Calculated properties

collision theory for hard spheres 5 Å across predicts that the insertion MoOF4(g) + SiCl2(g) → MoO(SiCl2F)F3(g) (remark: not checked against measurements; no saddle was found, and the real rate may be far lower; may be far slower at low pressure) has a log10 of an upper limit on the rate constant (cm³ molecule⁻¹ s⁻¹) at 100 °C in the high-pressure limit of -9.6, a log10 of an upper limit on the rate constant (cm³ molecule⁻¹ s⁻¹) at 200 °C in the high-pressure limit of -9.5, a log10 of an upper limit on the rate constant (cm³ molecule⁻¹ s⁻¹) at 300 °C in the high-pressure limit of -9.5 and a log10 of an upper limit on the rate constant (cm³ molecule⁻¹ s⁻¹) at 400 °C in the high-pressure limit of -9.4.
collision-limit rate theory on PBE0-D3(BJ)//ωB97X-D3(BJ) predicts that the gas-phase ligand exchange Al(CH3CH(CH3)O)(CH3)2 + AlH3 → AlH(CH3)2 + AlH2(CH3CH(CH3)O) (remark: not checked against measurements; no saddle was found, and the real rate may be far lower; the pair may be trapped as a complex) has a log10 of an upper limit on the rate constant (cm³ molecule⁻¹ s⁻¹) at 100 °C in the high-pressure limit of -9.5, a log10 of an upper limit on the rate constant (cm³ molecule⁻¹ s⁻¹) at 200 °C in the high-pressure limit of -9.4, a log10 of an upper limit on the rate constant (cm³ molecule⁻¹ s⁻¹) at 300 °C in the high-pressure limit of -9.3 and a log10 of an upper limit on the rate constant (cm³ molecule⁻¹ s⁻¹) at 400 °C in the high-pressure limit of -9.3.